Computed values

Task: estimate the r2SCAN meta-GGA result for hexagonal LaPt4Cd intermetallic (P63mc, no. 186).
Answer: calculated VBM–CBM gap 0.00 eV

Q: What does B3LYP give for rock-salt RbF (Fm-3m, no. 225)?
A: The calculated VBM–CBM gap is 7.66 eV.
Experiment gives RbF (Fm-3m) a band gap of 10.35 eV (NaCl structure).

Q: What does r2SCAN meta-GGA give for TlMnO3 (Pnma)?
A: The calculated VBM–CBM gap is 0.00 eV.

Task: estimate the HSE06 hybrid DFT result for tetragonal CsCaSb (cesium calcium antimonide) (P4/nmm, no. 129).
Answer: calculated VBM–CBM gap 2.24 eV

Q: What does HSEsol give for orthorhombic CsLiHgCl4 (cesium lithium mercury chloride) (I222, no. 23)?
A: The calculated VBM–CBM gap is 4.51 eV.

Task: estimate the r²SCAN+rVV10 result for orthorhombic Cu(NO3)2 (Cmce, no. 64).
Answer: calculated VBM–CBM gap 1.65 eV

Task: estimate the HSE06 hybrid DFT result for monoclinic Y2NBr3 (C2/m, no. 12).
Answer: calculated VBM–CBM gap 2.83 eV

Q: What does r²SCAN+U give for monoclinic Ba2MnRhO6 (barium manganese rhodium oxide) (C2/m, no. 12)?
A: The calculated VBM–CBM gap is 0.29 eV.

Task: estimate the HSE06 hybrid DFT result for orthorhombic TlAlSiTe4 (I222, no. 23).
Answer: calculated VBM–CBM gap 1.79 eV

Task: estimate the HSE06 hybrid DFT result for tetragonal CaYAlO4 (calcium yttrium aluminum oxide) (I4mm, no. 107).
Answer: calculated VBM–CBM gap 5.14 eV

Q: What does r²SCAN+rVV10 give for EuGaF5 (P21)?
A: The calculated VBM–CBM gap is 0.26 eV.

Task: estimate the HSEsol result for cubic KNaS (potassium sodium sulfide) (P-43m, no. 215).
Answer: calculated VBM–CBM gap 3.36 eV

Q: What does r2SCAN meta-GGA give for monoclinic ordered ThGe0.5Si0.5 (Cm, no. 8)?
A: The calculated VBM–CBM gap is 0.00 eV.

Task: estimate the r²SCAN+rVV10 result for tetragonal Bi3O4Br (P4/mmm, no. 123).
Answer: calculated VBM–CBM gap 1.28 eV

Task: estimate the r2SCAN meta-GGA result for orthorhombic Li2PbO2 (lithium lead oxide) (Imm2, no. 44).
Answer: calculated VBM–CBM gap 2.30 eV

Q: What does HSE06 hybrid DFT give for trigonal Cs2TeO3 (P321, no. 150)?
A: The calculated VBM–CBM gap is 4.76 eV.

Task: estimate the r2SCAN meta-GGA result for tetragonal Ra2FeO4 (radium iron oxide) (I4/mmm, no. 139).
Answer: calculated VBM–CBM gap 0.00 eV

Q: What does r2SCAN meta-GGA give for Li10Ti3Si2O15 (Cmc21)?
A: The calculated VBM–CBM gap is 4.32 eV.

Q: What does evGW0 give for orthorhombic LiCaN (lithium calcium nitride) (Pnma, no. 62)?
A: The calculated VBM–CBM gap is 2.73 eV.

Task: estimate the r2SCAN meta-GGA result for monoclinic CmHfTa3C5 (P21/m, no. 11).
Answer: calculated VBM–CBM gap 0.00 eV

Q: What does r2SCAN meta-GGA give for monoclinic K2NaNbO4 (potassium sodium niobium oxide) (P21/m, no. 11)?
A: The calculated VBM–CBM gap is 4.94 eV.

Task: estimate the r²SCAN+rVV10 result for Fr2IBr5 (P21/m).
Answer: calculated VBM–CBM gap 2.20 eV

Task: estimate the HSE06 hybrid DFT result for hexagonal Sc2O2S (P63/mmc, no. 194).
Answer: calculated VBM–CBM gap 3.20 eV

Task: estimate the HSE06 hybrid DFT result for Tl4Ba3O5 (R3m).
Answer: calculated VBM–CBM gap 2.50 eV